Computed values

Task: estimate the LAK on r2SCAN geometries result for an O atom (bonded to 1 Ga and 3 Zn; 3.88 Å from the defect) at an O vacancy (charge +2; the missing O was bonded to 1 In, 1 Ga and 1 Zn; nearest metals Zn at 1.9 Å, In at 2.2 Å, Ga at 2.5 Å, Ga at 3.2 Å and Ga at 3.3 Å) in low-density non-crystalline InGaZnO4 (mass density 4.75 g/cm³) (remark: such values missed their lab check; a learned potential made the glass).
Answer: oxygen-17 quadrupolar coupling C_Q 2.03 MHz